First-principles data

CuSr₂O₂I (space group R-3m) / DFT-r2SCAN / splitting of the top two valence bands: 0.00 eV
HfCuTlS₃ (space group Cmcm) / DFT-r2SCAN / splitting of the top two valence bands: 0.23 eV
SbTeAt (space group C2/m) / r2SCAN+rVV10 / splitting of the top two valence bands: 0.03 eV
SnCuLaSe₃ (space group Cmcm) / r2SCAN+rVV10 / splitting of the top two valence bands: 0.00 eV
Pb₄Rb₂O₇ (space group P-1) / DFT-r2SCAN / splitting of the top two valence bands: 0.06 eV
Sr₂NaSbBr₈ (space group P2/m) / r2SCAN+rVV10 / splitting of the top two valence bands: 0.48 eV
Ba₂Cs₂TeO₆ (space group C2/m) / DFT-r2SCAN / splitting of the top two valence bands: 0.10 eV
PaAc₂KSe₆ (space group R3) / r2SCAN+rVV10 / splitting of the top two valence bands: 0.05 eV
C12H17PS (space group P1) / r2SCAN+rVV10 / splitting of the top two valence bands: 0.02 eV
MoCaSr₂N₄ (space group Pmn2₁) / DFT-r2SCAN / splitting of the top two valence bands: 0.10 eV
C₁₀H₁₃BrO₄S (space group P-1) / r2SCAN+rVV10 / splitting of the top two valence bands: 0.00 eV
AlZnIrHf (space group F-43m) / DFT-r2SCAN / splitting of the top two valence bands: 0.00 eV
InMg₂SbO₆ (space group R3) / DFT-r2SCAN / splitting of the top two valence bands: 0.02 eV
NaCa2Br5 (space group Cmcm) / r2SCAN+rVV10 / splitting of the top two valence bands: 0.22 eV
AcNaS₂ (space group I4₁/amd) / r2SCAN+rVV10 / splitting of the top two valence bands: 0.00 eV
CeSrP₂ (space group R-3m) / r2SCAN+rVV10 / splitting of the top two valence bands: 0.00 eV